{"formula": "Nb2Pt3Zn", "sg": "P4/mmm, tetragonal", "xc": "SevenNet-0 (machine-learned potential)", "highest zone-centre vibration of the computed cell [cm⁻¹]": 187.5}
{"formula": "wurtzite gallium(III) arsenide", "xc": "GFN1-xTB (tight binding)", "highest zone-centre vibration of the computed cell [cm⁻¹]": 222.1}